{"compound": "HfTi₄Mo₃", "space_group": "R3̄m", "method": "DFT (r2SCAN)", "remark": "the magnetic order is undecided", "net moment [μB per atom]": 0.00}
{"compound": "KBaNb₂O₆ (1 1 0) surface", "space_group": "Fm3̄m", "method": "DFT (r2SCAN)", "surface energy [J/m²]": 1.37}
{"compound": "Li3Ag2F4", "space_group": "R-3m", "method": "DFT (r2SCAN)", "net moment [μB per atom]": 0.00}
{"compound": "ordered Cd₀.₅Zn₀.₅Sb₂", "space_group": "P2₁/c", "system": "temperature: 300", "method": "Boltzmann equation in PET-MAD, on a structure that the potential relaxed and DFT didn't", "share of the lattice thermal conductivity that is tunnelling between modes at 300 K by the Boltzmann equation in a learned potential [%]": 2.22, "share of the heat-carrying phonons' scattering that is by four-phonon collisions at 300 K by the Boltzmann equation in a learned potential [%]": 11.5, "free path beyond which half of the heat is carried at 300 K by the Boltzmann equation in a learned potential [nm]": 157.7, "lattice thermal conductivity along a at 300 K by the Boltzmann equation in a learned potential [W/(m K)]": 4.32, "lattice thermal conductivity along b at 300 K by the Boltzmann equation in a learned potential [W/(m K)]": 4.06, "lattice thermal conductivity along c at 300 K by the Boltzmann equation in a learned potential [W/(m K)]": 5.46}
{"compound": "Li5AgSb2", "space_group": "P-4m2", "system": "(112) surface", "method": "DFT (r2SCAN)", "surface energy [J/m²]": 0.54}
{"compound": "CsMoBr₄", "space_group": "P2₁/c", "method": "DFT (r2SCAN)", "net moment [μB per atom]": 0.00}
{"compound": "Ba₇Th(BO₃)₆", "space_group": "R3̄", "method": "DFT (r2SCAN)", "net moment [μB per atom]": 0.00}
{"compound": "FeCrO₃", "space_group": "R3c", "system": "temperature: 300", "method": "Boltzmann equation in r2SCAN+U", "mean width of the phonons, as a share of their frequency, at 300 K by the Boltzmann equation in r2SCAN+U [%]": 1.05, "share of the lattice thermal conductivity that is tunnelling between modes at 300 K by the Boltzmann equation in r2SCAN+U [%]": 1.42}
{"compound": "CsSi₈H", "space_group": "P2₁/m", "method": "hybrid DFT (HSE06)", "calculated least direct gap [eV]": 0.92}
{"compound": "Lu₃S₄", "space_group": "Cmmm", "method": "DFT (r2SCAN)", "density [g/cm³]": 6.95, "energy above competing phases [meV/atom]": 7, "cohesive energy [eV/atom]": 5.80, "states at Fermi level [per eV per atom]": 0.21}
{"compound": "YScTe₂Se₂", "space_group": "P1̄", "system": "temperature: 600, bands: hse06, carriers: electrons, doping: 19", "method": "phonons at Γ and the response to a field (r2SCAN)", "static permittivity, as AMSET was given it": 27.1, "polar phonon's effective energy [meV]": 24}
{"compound": "Sc₂IrAl", "space_group": "F4̄3m", "method": "DFT (r2SCAN)", "density [g/cm³]": 7.61, "energy above competing phases [meV/atom]": 94, "cohesive energy [eV/atom]": 5.48}
{"compound": "PON", "space_group": "I-43m", "method": "a learned potential, quasi-harmonic to first order, on a structure that the potential relaxed and DFT didn't", "thermal expansion along c at 300 K by a learned potential [10⁻⁶/K]": 2.9}
{"compound": "As₂S₃ (arsenic(III) sulfide)", "space_group": "P6₃", "system": "temperature: 600, bands: hse06, carriers: electrons, doping: 21", "method": "r2SCAN's bands fitted to HSE06's (with spin-orbit coupling)", "band gap of the bands used, in HSE06 with spin-orbit coupling [eV]": 2.16}
{"compound": "KTa₂Co₂BiSb₂", "space_group": "P3m1", "method": "DFT (r2SCAN)", "shear modulus [GPa]": 37, "Young's modulus [GPa]": 94}
{"compound": "ordered FeSe₁.₅S₀.₅", "space_group": "Pm", "method": "r2SCAN+rVV10", "bulk modulus [GPa]": 136}
{"compound": "Al₂Si₂O₇", "space_group": "P2₁/c", "system": "temperature: 300", "method": "Boltzmann equation in r2SCAN", "mean lattice thermal conductivity at 300 K by the Boltzmann equation in r2SCAN [W/(m K)]": 18.98, "lattice thermal conductivity in r2SCAN at 300 K in the worst direction [W/(m K)]": 16.8, "ratio of the best direction's lattice thermal conductivity to the worst's at 300 K by the Boltzmann equation in r2SCAN": 1.27, "mean width of the phonons, as a share of their frequency, at 300 K by the Boltzmann equation in r2SCAN [%]": 0.97, "share of the lattice thermal conductivity that is tunnelling between modes at 300 K by the Boltzmann equation in r2SCAN [%]": 2.72}
{"compound": "La₃Cu₉Zn₂", "space_group": "Immm", "method": "isotropic Eliashberg theory in r2SCAN", "superconducting temperature by isotropic Eliashberg theory [K]": 0.9}
{"compound": "Mg3Ga2P4", "space_group": "I-42m", "method": "DFT (r2SCAN)", "calculated least direct gap [eV]": 1.11}
{"compound": "Co₂BeSi", "space_group": "Fm3̄m", "method": "Meep, on r2SCAN", "contrast of the mask's dense lines [%]": 97.7, "mask's difference in best focus between two pitches [nm]": 5.7}
{"compound": "Fe₄O₃F₅", "space_group": "Cmcm", "method": "Boltzmann equation in r2SCAN+U", "share of the lattice thermal conductivity that is tunnelling between modes at 300 K by the Boltzmann equation in r2SCAN+U [%]": 12.49, "mean width of the phonons, as a share of their frequency, at 300 K by the Boltzmann equation in r2SCAN+U [%]": 2.32}
{"compound": "LuZnHfN₃", "space_group": "R3m", "system": "temperature: 300", "method": "r2SCAN+rVV10", "lattice thermal conductivity along c at 300 K by the Boltzmann equation in r2SCAN [W/(m K)]": 9.33}
{"compound": "MgVSiO₄", "space_group": "Imma", "method": "Boltzmann equation in r2SCAN+U", "share of the lattice thermal conductivity that is tunnelling between modes at 300 K by the Boltzmann equation in r2SCAN+U [%]": 4.00, "mean width of the phonons, as a share of their frequency, at 300 K by the Boltzmann equation in r2SCAN+U [%]": 0.70}
{"compound": "FeNi₂Pt", "space_group": "Cmcm", "method": "phonons alone in PBEsol, with the spins held in order, at 300 K", "phonon-limited mean free path of electrons at 300 K [nm]": 44.2, "phonon-limited resistivity at 300 K [μΩ cm]": 3.77}